DFT results

HfTi2GeO8 in Immm, #71
functional: hybrid DFT (HSE06)
computed largest energy gap near the Fermi level: 3.516 eV
computed energy of the lowest unoccupied state relative to the highest occupied state: 3.516 eV

(100) ordered Mg0.4Zn0.6S surface in I-4m2, #119, slab thickness = 5.8 Å
functional: HISS
computed VBM–CBM gap: 3.9 eV

Te2SeO7 in Pmn21, #31, atomically thin sheet, thickness 1 layer
functional: rVV10
conduction-band effective mass: 1.49 m0

RbLiSnBrCl5 in P1, #1
functional: WC
computed VBM–CBM gap: 2.7 eV

(010) PtPdTeSe3 surface in Pc, #7, slab thickness = 18.0 Å
functional: DFT (PBEsol)
average nearest-neighbor distance: 2.454 angstrom
extent of the slab's atomic coordinates along the surface normal: 16.00 angstrom
shortest interatomic distance: 2.372 angstrom

(010) FeSeS surface in P21/c, #14, slab thickness = 5.5 Å
functional: DFT (r2SCAN)
γ_surf: 1.2 J m-2

(110) HfAuIn surface in I4/mmm, #139, slab thickness = 4.8 Å
functional: SOGGA
remark: doubtful: it includes the strain energy of another functional's geometry
γ_surf: 1.3 J m-2

HfS3 in P21/m, Y substituting for Hf, 1 in 8
functional: rVV10
remark: doubtful
total spin moment per cell: 0.233 Bohr magnetons
largest single-site spin moment (m_max): 0.018 Bohr magnetons

(100) Mg4PdAl surface in I422, #97, slab thickness = 10.1 Å
functional: DFT (LDA)
computed VBM–CBM gap: 0.0 eV

TaZn3 in P4/mmm, #123, gallium at the zinc position (Ga_Zn) (next to 4 Ta and 8 Zn), 1 out of 24
functional: PET-MAD-S 1.6 (machine-learned potential)
substitution energy E_sub: 0.0 eV

Ti4WAl2C3 in R3m, neutral W-on-Ti antisite (site 3 of 4), 40-atom cell
functional: hybrid DFT (HSE06)
density of states within about 0.4 eV of the Fermi energy: 0.300 states/eV per atom

W3CoB3 in Cmcm, #63, molybdenum at the tungsten position (Mo_W) (15-fold site), 1 out of 18
functional: MACE-MPA-0 (machine-learned potential)
substitution energy E_sub: -0.2 eV

(010) Ir2Pt surface in Cmcm, #63, slab thickness = 11.6 Å
functional: HLE17
work function φ: 6.3 eV

Pt4Cu3Sn in I4/mmm
functional: optB88-vdW
density of states within about 0.2 eV of the Fermi energy: 0.337 states/eV per atom

MgLaCu2, slab model of the (10-10) surface, thickness: approx. 8 Å
functional: DFT (r2SCAN)
density of states within about 0.2 eV of the Fermi energy: 0.685 states/eV per atom

(11-20) Hg2Zn2S3Te surface in P3m1, #156, slab thickness = 10.1 Å
functional: HISS
computed VBM–CBM gap: 1.7 eV

TiIrCoGe in I-4m2, #119
functional: HISS
computed VBM–CBM gap: 0.0 eV

Zr6Mn7 in R-3m
functional: DFT (r2SCAN)
computed VBM–CBM gap: 0.0 eV

Y2BiTe in R-3m, #166
functional: MACE-MPA-0 (machine-learned potential)
Voigt–Reuss–Hill shear modulus: 27.93 GPa
Young's modulus E in the Hill approximation: 71.46 GPa
c11: 91.13 GPa
c12: 30.10 GPa
c13: 42.92 GPa
c33: 71.89 GPa

La2PtSe in R-3m
functional: BEEF-vdW
computed VBM–CBM gap: 0.0 eV

SiO2, (10-11) film, about 14 Å thick, with Se for the outermost O
functional: DFT (PBEsol)
computed VBM–CBM gap: 1.4 eV

Mn3Ni in I4/mmm
functional: MEAM (force field)
Voigt–Reuss–Hill shear modulus: 47.41 GPa
Young's modulus E in the Hill approximation: 128.2 GPa
c11: 188.2 GPa
c12: 125.2 GPa
c13: 122.8 GPa
c33: 185.6 GPa

GeSi5C5Sn in P3, B substituting for C (site 2 of 3), 1 in 30
functional: r2SCAN+D3(BJ)-ATM
remark: doubtful: it includes the strain energy of another functional's geometry
substitution energy E_sub: 1.2 eV

Ca2BiSb in R3m, (11-20) surface, 4.9 Å film
functional: DFT (r2SCAN)
valence band maximum below the vacuum level: 4.0 eV

Ru2Pt2NiAl5 in P4/mmm, #123
functional: MACE-MPA-0 (machine-learned potential)
atomic volume: 14 Å³/atom

Ti3FeAl3Si2 in P31m, Ni substituting for Si, 1 in 6
functional: hybrid DFT (HSE06)
density of states within about 0.4 eV of the Fermi energy: 0.376 states/eV per atom

(100) In2Te surface in Cmcm, #63, slab thickness = 4.3 Å
functional: r2SCAN+SOC
remark: doubtful: it includes the strain energy of another functional's geometry
γ_surf: 0.3 J m-2

(110) ThNiSi surface in I41md, #109, slab thickness = 7.1 Å
functional: MVS
density of states within about 0.2 eV of the Fermi energy: 0.829 states/eV per atom

SrBi2O6 in P-31m, #162
functional: DD-RSH-CAM
computed largest energy gap near the Fermi level: 4.256 eV
computed energy of the lowest unoccupied state relative to the highest occupied state: 4.256 eV
experimental value: optical gap 1.93 eV (diffuse reflectance)

(100) Ir2CoNi surface in I-4m2, #119, slab thickness = 5.4 Å
functional: HSEsol
computed VBM–CBM gap: 0.0 eV

fcc copper
functional: DFT (LDA)
density of states within about 0.4 eV of the Fermi energy: 0.293 states/eV per atom

Au4In2Sb in P21/m, #11, neutral indium on the antimony site (In_Sb), 28-atom host supercell
functional: DFT (r2SCAN)
mean outward relaxation of the nearest neighbours around the defect: 0.024 angstrom
maximum host-atom displacement: 0.087 angstrom